| Formula | Case | Theory | Remark | Gain in potential energy (at 0.8 fs) [eV] | Gain in potential energy (at 5 fs) [eV] | Gain in potential energy (at 9.2 fs) [eV] | Gain in potential energy (at 13.5 fs) [eV] | Gain in potential energy (at 17.9 fs) [eV] | Gain in potential energy (at 22.5 fs) [eV] |
|---|---|---|---|---|---|---|---|---|---|
| rearranged form of amorphous SiO2 with F | one impact of a neutral 50 eV Ar atom, incident along the normal, aimed at a point 0.1 Å from the middle of the widest gap between the top atoms, on a line that passes 1.84 Å from F 0.5 Å below the top and 1.56 Å from O 1.2 Å below the top, slab at 0 K, depths below the host's highest atom, negative above it | r2SCAN molecular dynamics | one trajectory, not a mean; a learned potential made the glass | -0.02 | 0.08 | 0.83 | 3.53 | 6.84 | 5.49 |